RbPaPo3 [P63/mmc] was studied in r²SCAN+rVV10, where its colour CIELAB (L*) equals 60, its colour CIELAB (a*) equals 6, its colour CIELAB (b*) equals 1 and its colour CIELAB (C*) equals 6. Within r²SCAN, tetragonal Ce3Mn2P2N3 [I4/mmm] is found to have a nearest neighbours (P–N) of 1.72 Å, a nearest neighbours (Mn–P) of 2.27 Å and a nearest neighbours (Ce–N) of 2.38 Å. ZnGa2SeS3 [P1] was studied in HSE06, where its theoretical least direct gap equals 3.16 eV and its theoretical band gap with spin-orbit coupling equals 3.13 eV. Within r²SCAN, orthorhombic Y2RhSb [Amm2] is found to have a permittivity at 633 nm (ε1) of 6.6 and a permittivity at 633 nm (ε2) of 16. K2Tl3Cl5 [C2/m] was studied in r²SCAN+rVV10, where its electron density of states mass equals 2.0 m_e, its effective density of conduction states at 300 K equals 7e+19 per cm³, its distance to the next conduction band equals 0.34 eV, its hole mass equals 3.8 m_e, its hole density of states mass equals 8.0 m_e and its effective density of valence states at 300 K equals 5.7e+20 per cm³. tetragonal CoPd2 [I4/mmm] was studied in r²SCAN, where its net magnetic moment equals 0.91 μB/atom. orthorhombic LaAg10Zn2 [Fmmm] was studied in r²SCAN, where its plasma frequency equals 4.60 eV, its rms Fermi velocity equals 6.42 ×10⁵ m/s, its resistivity times mean free path equals 16.0 ×10⁻¹⁶ Ω m², its lowest plasma frequency equals 4.05 eV, its highest plasma frequency equals 5.20 eV and its resistivity times mean free path along best axis equals 13.2 ×10⁻¹⁶ Ω m². Within r²SCAN, tetragonal Sc2AlSnC [P4/mmm] is found to have a band centre from the Fermi level (filled shells, Sn 5p) of -2.98 eV, an electrons per atom (filled shells, C 2p) of 3.6 and a band centre from the Fermi level (filled shells, C 2p) of -3.84 eV. Within r²SCAN, tetragonal Y2MnIr4P3 [P-4m2] is found to have a resistivity times mean free path along worst axis of 45.7 ×10⁻¹⁶ Ω m². Within r²SCAN, tetragonal ThCd2Sn [P4/mmm] is found to have an absorption of a small sphere in water (400 to 700 nm) of 21 μm²/μm³ and an absorption of a small sphere in water (700 to 1350 nm) of 4.4 μm²/μm³. Within r²SCAN+rVV10, monoclinic Ag(C8H6ON4S)(PF6) [Cm] is found to have an electrons per atom (filled shells, O 2p) of 4.8, a band centre from the valence band top (filled shells, O 2p) of -4.19 eV, an electrons per atom (filled shells, N 2p) of 3.3, a band centre from the valence band top (filled shells, N 2p) of -5.21 eV, an electrons per atom (filled shells, H 1s) of 0.6 and a band centre from the valence band top (filled shells, H 1s) of -6.99 eV. monoclinic ScMgHfZr3 [P21/m] was studied in r²SCAN, where its states at the Fermi level equals 0.80 per eV per atom. Within r²SCAN, tetragonal La2MgZn4In3 [P-4m2] is found to have a plasma frequency of 4.38 eV, a rms Fermi velocity of 7.03 ×10⁵ m/s, a resistivity times mean free path of 18.9 ×10⁻¹⁶ Ω m², a lowest plasma frequency of 3.46 eV, a highest plasma frequency of 4.78 eV and a resistivity times mean free path along best axis of 15.9 ×10⁻¹⁶ Ω m². Within r²SCAN, tetragonal Pd17In4Se4 [I4/m] is found to have a mean Bader charge (Pd) of -0.16 e, a mean Bader charge (In) of 0.84 e and a mean Bader charge (Se) of -0.16 e. zinc-blende AlAs [F-43m] was studied in r²SCAN, where its shear modulus equals 45.0 GPa, its Young's modulus equals 113 GPa, its Poisson ratio equals 0.25, its density equals 3.70 g/cm³, its hydrostatic bulk modulus equals 75.9 GPa and its universal anisotropy index equals 0.52. Experimentally, it has a shear modulus of 42.4 GPa, a Young's modulus of 116 GPa, a Poisson's ratio of 0.26 (zincblende), a density of 3.73 g/cm³ (300 K) and a bulk modulus of 77 GPa (zincblende). Within r²SCAN, HfTiPdCu [P4mm] is found to have a states at the Fermi level of 0.53 per eV per atom.